{"compound": "Ge(100)(2×1) with two Cl atoms per dimer (one on each Ge)", "system": "etch step (*Ge)2(*GeCl)GeCl + HF(g) → (*Ge)2GeClF + *GeHCl (HF breaking the Ge-Ge dimer bond), supercell cross-section 1.28 nm²", "method": "HSE06-D3(BJ)//r2SCAN+rVV10", "remark": "not checked against measurements", "adsorption energy E_ads before reaction (negative = exothermic) [eV]": -0.16, "E_rxn (product minus isolated reactants) [eV]": 0.50, "ΔEr for the best of the sites examined (separated reactants to product) [eV]": 0.40}
{"compound": "otherwise H-covered 4H-SiC(0001)", "system": "reaction C3H8(g) → CH(CH3)2* + H* (dissociative adsorption) at two neighbouring top atoms (bare Si and bare Si), 0.98 nm² cell", "method": "ωB97M-V//r2SCAN+rVV10", "remark": "not checked against measurements; its electronic state is in doubt", "E_ads before reaction (negative = bound) [eV]": -0.30, "energy change on going from the separated reactants to the product [eV]": -2.93}